- (0 0 1)-oriented tetragonal CaLaRu2Ga2 surface (P4mm): RPBE adsorption energy of whole N2 in RPBE -0.14 eV
- LaTbNi2Si4 (Amm2), (011) surface: RPBE adsorption energy of whole N2 in RPBE -0.34 eV